Hf₄SbAsP₂ (P6̄m2)
functional: PBEsol
bulk modulus B: 139 GPa

Ni₂Ti₄P₃ (Amm2), vanadium-for-Ti substitution (site 1 of 3), 1 in 16
functional: PBEsol
electronic density of states near the Fermi level (within about 0.4 eV): 0.589 states/eV per atom

Zn₄Cu₄Au (I4/mmm)
functional: WC
remark: doubtful: it includes the strain energy of another functional's geometry
E_f: -0.14 eV atom⁻¹

In₂SSe₂ (C2/m), ultrathin sheet, 2 layers
functional: TM
valence band maximum below the vacuum level: 6.19 eV